First-principles data

Compound  Space group  System  Theory  Remark  Result
β-silicon nitride  P63/m, #176  Cd_Si, charge 0, spin 1, about Cs symmetry, nucleus: N with 2 Si at 1.64 to 1.66 Å and 1 Cd at 2.03 Å, 3.41 Å from the atom with the most spin, mean of 2 alike  DD-PBE0 on HSE06 geometries  -  isotropic ¹⁴N hfcc 1.41 MHz; nitrogen-14 anisotropic hyperfine parameter (A∥ − a)/2 1.28 MHz; C_Q(¹⁴N) -1.61 MHz; local spin population from Voronoi analysis 0.049 electrons
zinc-blende boron nitride  -  V_B-Si_B complex, charge -1, spin 1/2, about Cs symmetry, nucleus: N with 3 B at 1.47 to 1.48 Å, 2.8 Å from the atom with the most spin, mean of 2 alike  DD-PBE0 on HSE06 geometries  -  isotropic ¹⁴N hfcc 5.35 MHz; nitrogen-14 anisotropic hyperfine parameter (A∥ − a)/2 2.37 MHz; C_Q(¹⁴N) -3.04 MHz; local spin population from Voronoi analysis 0.040 electrons
wurtzite AlN  P63mc  Zn on Al's site next to a vacancy of N, charge -1, spin 1/2, about Cs symmetry, nucleus: N with 4 Al at 1.87 to 1.89 Å, 1.88 Å from the atom with the most spin  r2SCAN on HSE06 geometries  in a test radical the isotropic part was over 25% off the all-electron value  isotropic ¹⁴N hfcc 22.7 MHz; nitrogen-14 anisotropic hyperfine parameter (A∥ − a)/2 2.27 MHz
alpha-quartz silica  -  Li_i-N_O complex, charge -1, spin 1/2, about C1 symmetry, nucleus: N with 2 Si at 1.62 to 1.63 Å and 1 Li at 1.89 Å, part of the defect, 4.43 Å from the atom with the most spin  PBEsol on HSE06 geometries  this charge is never the stable one  isotropic ¹⁴N hfcc 1.55 MHz; nitrogen-14 anisotropic hyperfine parameter (A∥ − a)/2 0.08 MHz; C_Q(¹⁴N) 1.18 MHz; local spin population from Voronoi analysis 0.002 electrons
rutile SnO2  P42/mnm  N on O's site next to N on O's site, charge +1, spin 1/2, about C1 symmetry, nucleus: N with 1 N at 1.42 Å and 3 Sn at 2.14 to 2.23 Å, part of the defect, 1.42 Å from the atom with the most spin  PBEsol on HSE06 geometries  this charge is never the stable one  isotropic ¹⁴N hfcc 1.44 MHz; nitrogen-14 anisotropic hyperfine parameter (A∥ − a)/2 10.0 MHz; local spin population from Voronoi analysis 0.200 electrons
HfZrO4  Pc  N on O's site next to Sr on Hf's site, polar orthorhombic phase, Hf and Zr in alternate (001) planes, charge +2, spin 1/2, on the O site with 2 Hf and 1 Zr at a mean 2.11 Å, about C1 symmetry, nucleus: N with 2 O at 1.32 to 1.35 Å, 1 Zr at 2.23 Å, 1 Sr at 2.53 Å and 1 Hf at 2.65 Å, part of the defect and with the most spin  DD-PBE0 on HSE06 geometries  -  isotropic ¹⁴N hfcc 32.4 MHz; nitrogen-14 anisotropic hyperfine parameter (A∥ − a)/2 34.6 MHz; C_Q(¹⁴N) 4.83 MHz; local spin population from Voronoi analysis 0.561 electrons
ferroelectric orthorhombic hafnium oxide  -  N_O-Al_Hf complex, charge +3, spin 1/2, on the O site with 3 Hf at a mean 2.10 Å, about C1 symmetry, nucleus: N with 2 O at 1.32 to 1.35 Å and 1 Al at 1.95 Å, part of the defect and with the most spin  r2SCAN on HSE06 geometries  the electron may be partly the host's own; in a test radical the isotropic part was over 25% off the all-electron value  isotropic ¹⁴N hfcc 55.2 MHz; nitrogen-14 anisotropic hyperfine parameter (A∥ − a)/2 35.3 MHz
sinoite (disilicon dinitride oxide)  -  O_N-N_O complex, charge +1, spin 1/2, about C1 symmetry, nucleus: N with 3 Si at 1.71 to 1.73 Å, 2.76 Å from the atom with the most spin  PBEsol on HSE06 geometries  -  isotropic ¹⁴N hfcc 0.90 MHz; nitrogen-14 anisotropic hyperfine parameter (A∥ − a)/2 3.22 MHz; C_Q(¹⁴N) -1.62 MHz; local spin population from Voronoi analysis 0.060 electrons
gallium nitride (GaN)  -  Sn_Ga-Mn_Ga complex, charge 0, spin 5/2, about C1 symmetry, nucleus: N with 2 Ga at 1.92 to 1.93 Å, 1 Sn at 2.00 Å and 1 Mn at 2.09 Å, 2.09 Å from the atom with the most spin  HSE06 hybrid DFT  -  isotropic ¹⁴N hfcc 1.80 MHz; nitrogen-14 anisotropic hyperfine parameter (A∥ − a)/2 0.35 MHz; C_Q(¹⁴N) -1.83 MHz; asymmetry parameter η 0.75; local spin population from Voronoi analysis 0.065 electrons; s-orbital spin population in the atom's PAW sphere 0.003 electrons
monoclinic zirconia  -  N_O-Mg_Zr complex, charge +2, spin 1/2, on the O site with 3 Zr at a mean 2.09 Å, about C1 symmetry, nucleus: N with 2 O at 1.31 to 1.36 Å, 1 Mg at 2.03 Å and 1 Zr at 2.63 Å, part of the defect and with the most spin  r2SCAN on HSE06 geometries  in a test radical the isotropic part was over 25% off the all-electron value  isotropic ¹⁴N hfcc 40.6 MHz; nitrogen-14 anisotropic hyperfine parameter (A∥ − a)/2 33.8 MHz
wurtzite ZnO  P63mc  Ag on Zn's site next to N on O's site, charge +1, spin 1/2, about Cs symmetry, nucleus: N with 1 O at 1.27 Å, 1 Zn at 1.99 Å and 1 Ag at 2.12 Å, part of the defect and with the most spin  PBEsol on HSE06 geometries  this charge is never the stable one; the ground state is unsure  isotropic ¹⁴N hfcc 17.2 MHz; nitrogen-14 anisotropic hyperfine parameter (A∥ − a)/2 32.4 MHz; C_Q(¹⁴N) 2.31 MHz; local spin population from Voronoi analysis 0.707 electrons